Formula & Space group & Case & Method & Remark & Enthalpy of formation [eV atom⁻¹] \\
\hline
BaTiS4 & C2/c & - & DFT (PBEsol) & - & -1.35 \\
orthorhombic SrAsF & Cmcm & - & r2SCAN meta-GGA & - & -2.57 \\
Ba2SnSTe2Se & Immm & - & HSE06 hybrid DFT & doubtful: it includes the strain energy of another functional's geometry & -1.30 \\
Mn3Pt & Pm-3n & - & SevenNet-l3i5 (machine-learned potential) & - & -0.14 \\
trigonal Nb$_3$TiC$_2$N$_2$ & P3m1 & - & MS-B86bl & doubtful: it includes the strain energy of another functional's geometry & -0.86 \\
trigonal TiNbSe$_2$Te$_2$ & P3m1 & - & rVV10 & - & -0.71 \\
trigonal NbW$_2$Se$_4$Te$_2$ & P3m1 & - & rVV10 & - & -0.36 \\
cubic ScIrCoGe & F-43m & - & DFT (PBEsol) & - & -0.58 \\
In2BNP2 & Cm & - & r2SCAN meta-GGA & - & -0.17 \\
rhombohedral Cd$_7$MgSeTe$_7$ & R3m & - & SevenNet-0 (machine-learned potential) & - & -0.55 \\
trigonal BaSn$_2$Te$_3$ & P-3m1 & P3m1 ordered phase, 17% dissimilar pairs & DFT (PBEsol) & - & -0.75 \\
SnC2N2Se2 & P-1 & - & rev-vdW-DF2 & - & 0.24 \\
Nb2Ta4Mo3 & P-3m1 & - & DFT (PBEsol) & - & -0.10 \\
orthorhombic BeHgC$_2$N$_4$ & C222 & - & PET-MAD-S 1.6 (machine-learned potential) & - & -0.11 \\
MgMnRh2 & Fm-3m & - & r²SCAN-L & not the ground state & -0.39 \\
Ni2GaSnAl & P21/m & - & r2SCAN meta-GGA & - & -0.36 \\